Simulation summary

the LaCuOSe(100) surface in No. 129 (film 8.1 angstroms in thickness) was studied in PBE, where its conduction band minimum below the vacuum level equals 2.2 eV.
Within PBEsol, a niobium substitutional on molybdenum (NbMo) in MoCoSi in No. 216 (1 out of 8) is found to have a cell parameter a of 5.497 Å, a mean dopant-site bond length (CN = 4) of 2.389 Å and a ΔV_atom/V_atom of 0.549 %.
Within PBE, the Si3C2Ge(100) surface in No. 119 (film 6.6 angstroms in thickness) is found to have a mean NN distance of 1.944 Å, a film thickness measured between the outermost atomic centers of 5.722 Å and a closest atom–atom distance of 1.826 Å.
Within HSE03, Cs2SnI6 in Fm-3m is found to have a theoretical max. energy gap near E_F of 2.400 eV and a theoretical HOMO-LUMO gap of 0.841 eV.